First-principles data

crystal & case & theory & remark & bond dissociation energy at 0 K [eV] \\
\hline
gas-phase diatomic WBr dissociating to W + Br & - & r2SCAN-D4//ωB97X-D3(BJ) & not checked against measurements; a ground state's spin is unsure & 3.64 \\
gas-phase YCl3(NH3) fragmenting into YCl2(NH3) and atomic chlorine & - & r2SCAN-D4//ωB97X-D3(BJ) & not checked against measurements & 5.65 \\
W(CO)2 + PH3 dissociation channel of the isolated W(CO)2(PH3) molecule & - & CCSD(T)//ωB97X-D3(BJ) & not checked against measurements; some of this molecule's thresholds have a large triples correction & 2.08 \\
gas-phase CI3 fragmenting into CI2 and atomic iodine & - & PBE0-D3(BJ)//ωB97X-D3(BJ) & not checked against measurements & 2.09 \\
the gas-phase dissociation GeHMe2 → GeHMe + CH3 & - & r2SCAN-D4//ωB97X-D3(BJ) & not checked against measurements & 2.13 \\
the gas-phase dissociation AlH2(NMe3) → AlH(NMe3) + H & - & ωB97M-V//ωB97X-D3(BJ) & not checked against measurements & 2.38 \\
gas-phase PbOF2 fragmenting into PbOF and atomic fluorine & - & r2SCAN-D4//ωB97X-D3(BJ) & not checked against measurements & 2.30 \\
gas-phase dissociation SbH2Me → SbHMe + H & - & ωB97M-V//ωB97X-D3(BJ) & not checked against measurements & 2.78 \\
gas-phase InBrI fragmenting into InBr and atomic iodine & - & PBE0-D3(BJ)//ωB97X-D3(BJ) & not checked against measurements & 1.02 \\
gas-phase MoOF fragmenting into MoO and atomic fluorine & - & ωB97M-V//ωB97X-D3(BJ) & not checked against measurements & 6.01 \\
the gas-phase dissociation BeBr → Be + Br & - & CCSD(T)//ωB97X-D3(BJ) & not checked against measurements & 3.06 \\
the gas-phase dissociation RuCl(CO)3 → Ru(CO)3 + Cl & - & CCSD(T)//ωB97X-D3(BJ) & not checked against measurements & 3.43 \\
gas-phase MnOBr fragmenting into MnO and atomic bromine & - & CCSD(T)//ωB97X-D3(BJ) & not checked against measurements & 3.11 \\
gas-phase AsH3 fragmenting into AsH2 and atomic hydrogen & - & r2SCAN-D4//ωB97X-D3(BJ) & not checked against measurements & 3.06 \\
Al(O2CH)2 + O2CH dissociation channel of the isolated Al(O2CH)3 molecule & - & B2GP-PLYP-D3(BJ)//ωB97X-D3(BJ) & not checked against measurements & 6.13 \\
the gas-phase dissociation OEt → MeCHO + H & parent molecule: ethoxyl radical & r2SCAN-D4//ωB97X-D3(BJ) & not checked against measurements; a structure keeps a stray imaginary mode & 0.86 \\